{"formula": "MgLaRh4", "sg": "F-43m", "case": "neutral Mg-on-La antisite, 24-atom cell, from the pure elements", "xc": "LAK", "remark": "doubtful: it includes the strain energy of another functional's geometry", "defect formation energy [eV]": 0.83}
{"formula": "PtPdTeSe3", "sg": "Pc", "case": "neutral Pd interstitial, 24-atom cell, from the pure elements", "xc": "r2SCAN-L", "remark": "doubtful: it includes the strain energy of another functional's geometry", "defect formation energy [eV]": 1.06}